La2AgScTe5 (Cmc21) | r²SCAN+rVV10 | electron effective mass for density of states calculations 0.79 m_e | N$_{c}$ at room temperature 1.7e+19 cm⁻³ | energy separation between the two lowest conduction bands 0.31 eV | effective mass (holes) 0.38 m_e | hole DOS mass m$_{dh}$ 0.46 m_e | effective density of states at the valence band edge at room temperature 7.8e+18 cm⁻³
monoclinic BrCl$_{2}$GaSn (#11) | r²SCAN+rVV10 | electron effective mass for density of states calculations 0.85 m_e | N$_{c}$ at room temperature 1.9e+19 cm⁻³ | energy separation between the two lowest conduction bands 0.39 eV | effective mass (holes) 3.0 m_e | hole DOS mass m$_{dh}$ 6.0 m_e | effective density of states at the valence band edge at room temperature 3.7e+20 cm⁻³
K2BaZn2O4 (C2/m) | r²SCAN | electron effective mass for density of states calculations 0.44 m_e | N$_{c}$ at room temperature 7.3e+18 cm⁻³ | energy separation between the two lowest conduction bands 2.37 eV | effective mass (holes) 3.7 m_e | hole DOS mass m$_{dh}$ 6.8 m_e | effective density of states at the valence band edge at room temperature 4.5e+20 cm⁻³
orthorhombic H$_{3}$Li$_{4}$N$_{3}$Zn (#44) | r²SCAN | electron effective mass for density of states calculations 0.40 m_e | N$_{c}$ at room temperature 6.3e+18 cm⁻³ | energy separation between the two lowest conduction bands 2.21 eV | effective mass (holes) 0.79 m_e | hole DOS mass m$_{dh}$ 1.2 m_e | effective density of states at the valence band edge at room temperature 3.4e+19 cm⁻³
K3MgH5 (I4/mcm) | r²SCAN | electron effective mass for density of states calculations 2.1 m_e | N$_{c}$ at room temperature 7.5e+19 cm⁻³ | energy separation between the two lowest conduction bands 0.03 eV | effective mass (holes) 3.5 m_e | hole DOS mass m$_{dh}$ 3.2 m_e | effective density of states at the valence band edge at room temperature 1.4e+20 cm⁻³
monoclinic K$_{3}$Ni$_{2}$O$_{4}$ (#11) | r²SCAN+U | electron effective mass for density of states calculations 8.6 m_e | N$_{c}$ at room temperature 6.4e+20 cm⁻³ | gap to the next-higher conduction band in the same spin channel 0.00 eV | exchange splitting between the conduction band minima of the two spin channels 0.60 eV | effective mass (holes) 5.1 m_e | hole DOS mass m$_{dh}$ 6.7 m_e
TaO2 (I41/a) | r²SCAN | electron effective mass for density of states calculations 5.7 m_e | N$_{c}$ at room temperature 3.4e+20 cm⁻³ | energy separation between the two lowest conduction bands 0.00 eV | effective mass (holes) 5.1 m_e | hole DOS mass m$_{dh}$ 5.9 m_e | effective density of states at the valence band edge at room temperature 3.6e+20 cm⁻³
triclinic C$_{16}$H$_{24}$Br$_{4}$N$_{2}$Zn (#1) | r²SCAN+rVV10 | electron effective mass for density of states calculations 8.4 m_e | N$_{c}$ at room temperature 6.1e+20 cm⁻³ | energy separation between the two lowest conduction bands 0.02 eV | effective mass (holes) 10 m_e | hole DOS mass m$_{dh}$ 12 m_e | effective density of states at the valence band edge at room temperature 9.8e+20 cm⁻³
hexagonal AgBaSb (#194) | r²SCAN+rVV10 | electron effective mass for density of states calculations 0.98 m_e | N$_{c}$ at room temperature 2.4e+19 cm⁻³ | energy separation between the two lowest conduction bands 0.15 eV | effective mass (holes) 0.16 m_e | hole DOS mass m$_{dh}$ 0.31 m_e | effective density of states at the valence band edge at room temperature 4.2e+18 cm⁻³
trigonal Ac$_{2}$O$_{3}$ (#164) | r²SCAN | electron effective mass for density of states calculations 0.33 m_e | N$_{c}$ at room temperature 4.8e+18 cm⁻³ | energy separation between the two lowest conduction bands 1.40 eV | effective mass (holes) 1.9 m_e | hole DOS mass m$_{dh}$ 7.6 m_e | effective density of states at the valence band edge at room temperature 5.2e+20 cm⁻³
monoclinic Ba$_{7}$Mo$_{4}$N$_{16}$Sr$_{5}$ (#4) | r²SCAN | electron effective mass for density of states calculations 1.8 m_e | N$_{c}$ at room temperature 6.1e+19 cm⁻³ | energy separation between the two lowest conduction bands 0.05 eV | effective mass (holes) 7.4 m_e | hole DOS mass m$_{dh}$ 6.2 m_e | effective density of states at the valence band edge at room temperature 3.9e+20 cm⁻³
NaBa2TcH6 (Fm-3m) | r²SCAN | electron effective mass for density of states calculations 3.4 m_e | N$_{c}$ at room temperature 1.6e+20 cm⁻³ | energy separation between the two lowest conduction bands 0.40 eV | effective mass (holes) 4.0 m_e | hole DOS mass m$_{dh}$ 8.0 m_e | effective density of states at the valence band edge at room temperature 5.6e+20 cm⁻³
monoclinic BaMg$_{3}$N$_{4}$Ti (#8) | r²SCAN | electron effective mass for density of states calculations 4.0 m_e | N$_{c}$ at room temperature 2e+20 cm⁻³ | energy separation between the two lowest conduction bands 0.07 eV | effective mass (holes) 1.7 m_e | hole DOS mass m$_{dh}$ 2.8 m_e | effective density of states at the valence band edge at room temperature 1.2e+20 cm⁻³
NiGa2SnO6 (R3) | r²SCAN+U | electron effective mass for density of states calculations 0.26 m_e | N$_{c}$ at room temperature 3.3e+18 cm⁻³ | gap to the next-higher conduction band in the same spin channel 2.03 eV | effective mass (holes) 7.9 m_e | hole DOS mass m$_{dh}$ 13 m_e | effective density of states at the valence band edge at room temperature 1.2e+21 cm⁻³
monoclinic C$_{8}$H$_{6}$Br$_{2}$Cl$_{2}$CuN$_{4}$ (#14) | r²SCAN+rVV10 | electron effective mass for density of states calculations 7.1 m_e | N$_{c}$ at room temperature 4.8e+20 cm⁻³ | gap to the next-higher conduction band in the same spin channel 0.00 eV | effective mass (holes) 2.6 m_e | hole DOS mass m$_{dh}$ 4.5 m_e | effective density of states at the valence band edge at room temperature 2.4e+20 cm⁻³
triclinic Cl$_{8}$CsPb$_{2}$Ti (#2) | r²SCAN+U+rVV10 | electron effective mass for density of states calculations 4.3 m_e | N$_{c}$ at room temperature 2.2e+20 cm⁻³ | gap to the next-higher conduction band in the same spin channel 0.03 eV | exchange splitting between the conduction band minima of the two spin channels 0.54 eV | effective mass (holes) 7.5 m_e | hole DOS mass m$_{dh}$ 3.8 m_e